DFT results

crystal & space group & case & functional & result \\
\hline
Pd2Sn & Cmc21 & - & optB88-vdW & density of states N(E) averaged over approximately E_F ± 0.4 eV 0.415 states/eV per atom \\
Fe₂Ge₂Yb & I4/mmm & spins ferromagnetic & r2SCAN+rVV10 & density of states N(E) averaged over approximately E_F ± 0.4 eV 2.187 states/eV per atom; electron spin polarization in an energy window around E_F 21.23 %; largest local spin magnetic moment μ_spin 2.709 Bohr magnetons \\
Sn3Cd4S3Se4 & R3m & - & PBEsol & density of states N(E) averaged over approximately E_F ± 0.4 eV 0.107 states/eV per atom \\
PdPtV & Pmmn & - & LDA & density of states N(E) averaged over approximately E_F ± 0.4 eV 0.793 states/eV per atom \\